When a short-circuited Pt(001)/PbTiO<sub>3</sub>(001)/Pt(001) capacitor with a tetragonal P4mm film (17 cation planes thick, ending in PbO, fcc Pt strained to fit the film, single domain, with Ba in place of all the outermost cations at its top interface, at the bottom electrode) is calculated with PBEsol with a finer k-mesh on r²SCAN+rVV10 geometries (remark: the same calculation in r2SCAN+rVV10 missed its lab check; carriers spilled into the film in r2SCAN+rVV10, so barriers and fields reflect a pinned band edge, not the interface; an interface reacted; includes any change in the interface's bonding), the change in electron barrier height on polarisation reversal (pointing away from the electrode minus towards it) is 0.22 eV.

When an orthorhombic (Pca2_1) Hf<sub>0.5</sub>Zr<sub>0.5</sub>O<sub>2</sub>(001) ferroelectric capacitor with W(110) electrodes at zero bias (8 cation planes thick, ordered alloy, bcc W strained to fit the film, single domain, polarization counted from cubic fluorite, with Si in place of all the outermost cations at its top interface, at the bottom electrode) is calculated with PBEsol with a finer k-mesh on r²SCAN+rVV10 geometries (remark: the same calculation in r2SCAN+rVV10 missed its lab check; an interface reacted; includes any change in the interface's bonding), the change in electron barrier height on polarisation reversal (pointing away from the electrode minus towards it) is -0.44 eV.

When an orthorhombic (Pca2_1) Hf<sub>0.5</sub>Zr<sub>0.5</sub>O<sub>2</sub>(001) ferroelectric capacitor with Mo(110) electrodes at zero bias (8 cation planes thick, ordered alloy, bcc Mo strained to fit the film, abrupt single-domain model, polarization counted from cubic fluorite, with 1/6 O added for each outermost cation at its top interface, at the bottom electrode) is calculated with RPBE on r²SCAN+rVV10 geometries (remark: the same calculation in r2SCAN+rVV10 missed its lab check; includes any change in the interface's bonding), the change in electron barrier height on polarisation reversal (pointing away from the electrode minus towards it) is 0.11 eV.

When a shorted capacitor of tetragonal (P4mm) BaTiO3 (001) between Pt(001) electrodes (17 cation planes thick, ending in TiO2, fcc Pt strained to fit the film, abrupt single-domain model) is calculated with LDA on r²SCAN+rVV10 geometries (remark: the same calculation in r2SCAN+rVV10 missed its lab check; carriers spilled into the film in r2SCAN+rVV10, so barriers and fields reflect a pinned band edge, not the interface; includes any change in the interface's bonding), the change in electron barrier height on polarisation reversal (pointing away from the electrode minus towards it) is 0.50 eV.

When the TiN/o-Hf<sub>0.5</sub>Zr<sub>0.5</sub>O<sub>2</sub>/TiN stack in short circuit ((001)-oriented Pca2_1 film, Ti-terminated (111) electrodes) (10 cation planes thick, ordered alloy, rock-salt TiN strained to fit the film, abrupt single-domain model, polarization counted from cubic fluorite) is calculated with PBEsol with a finer k-mesh on r²SCAN+rVV10 geometries (remark: the same calculation in r2SCAN+rVV10 missed its lab check; includes any change in the interface's bonding), the change in electron barrier height on polarisation reversal (pointing away from the electrode minus towards it) is 0.26 eV.

When an orthorhombic (Pca2_1) Hf<sub>0.5</sub>Zr<sub>0.5</sub>O<sub>2</sub>(111) ferroelectric capacitor with Ru(0001) electrodes at zero bias (6 cation planes thick, ordered alloy, hcp Ru strained to fit the film, abrupt single-domain model, polarization counted from cubic fluorite, with Ta in place of all the outermost cations and 1/2 O added for each outermost cation at its top interface, at the top electrode) is calculated with TASK on r²SCAN+rVV10 geometries (remark: the same calculation in r2SCAN+rVV10 missed its lab check; includes any change in the interface's bonding), the change in electron barrier height on polarisation reversal (pointing away from the electrode minus towards it) is -0.03 eV.

We ran PBEsol on r²SCAN+rVV10 geometries on a shorted capacitor of tetragonal (P4mm) PbTiO3 (001) between SrO-ended SrRuO3(001) electrodes (17 cation planes thick, ending in TiO2, cubic perovskite SrRuO3 strained to fit the film, abrupt single-domain model, with Zr in place of all the outermost cations at its top interface, at the top electrode) (remark: the same calculation in r2SCAN+rVV10 missed its lab check; sensitive to spin; a band edge is near the Fermi level in r2SCAN+rVV10, so carriers may spill into the film; carriers spilled into the film in r2SCAN+rVV10, so barriers and fields reflect a pinned band edge, not the interface; includes any change in the interface's bonding) and found that its change in electron barrier height on polarisation reversal (pointing away from the electrode minus towards it) is 0.73 eV.

When a short-circuited Al(111)/wurtzite Al<sub>0.67</sub>Sc<sub>0.33</sub>N(0001)/Al(111) capacitor (8 cation planes thick, ordered alloy with zigzag chains of the rarer cation, fcc Al strained to fit the film, abrupt single-domain model, with 1/3 N removed and 1/3 O added for each outermost cation at its top interface, at the bottom electrode) is calculated with LDA on r²SCAN+rVV10 geometries (remark: the same calculation in r2SCAN+rVV10 missed its lab check; an electrode reconstructed; a band edge may be pinned at the Fermi level; includes any change in the interface's bonding), the change in electron barrier height on polarisation reversal (pointing away from the electrode minus towards it) is -0.15 eV.